DFT results

When Se substituting for P (next to 6 Hf and 3 Os) in HfOsP (P31m) (1 in 9) is calculated with r2SCAN, the density of states within about 0.4 eV of the Fermi level is 0.411 states/eV per atom. When D03 GaFe3 is calculated with r2SCAN, the density of states within about 0.4 eV of the Fermi level is 0.737 states/eV per atom, the spin polarisation near the Fermi level is -52.20 % and the largest spin moment on one atom is 2.544 μB. In the lab, it shows an ordered moment of 1.5 μB (for Fe, 298 K, site A).